DFT results

* NiCuAl4 (101) (space group P4/mmm), NSP calculation: r²SCAN electron work function 4.22 eV
* TiBeSi (10-12) (space group P6_3/mmc): r²SCAN electron work function 4.61 eV
* PdAg (space group P63/mmc), (10-11) surface: r²SCAN electron work function 4.73 eV
* Co2MnSn (space group Fm-3m), (331) surface: r²SCAN electron work function 4.28 eV
* Ti2SnC MAX phase (10-12): GGA-PBEsol electron work function 3.45 eV
* Li2HfPt2Au (103) (space group P4/mmm): r²SCAN electron work function 3.92 eV
* YZrRu (201) (space group Pnma): GGA-PBEsol electron work function 3.12 eV
* Ni2Cu3Be4Ga (001) (space group P4/mmm), NSP calculation: r²SCAN electron work function 4.73 eV
* Cu6AlSi (space group Pmm2), (100) surface: r²SCAN electron work function 4.61 eV
* SrInSn4 (100) (space group Immm): r²SCAN electron work function 3.83 eV
* cubic SrVO3 (space group Pm-3m), (211) surface: r²SCAN electron work function 3.89 eV
* Fe3Be2Si3 (space group P4/mmm), (112) surface, no spin: GGA-PBEsol electron work function 4.75 eV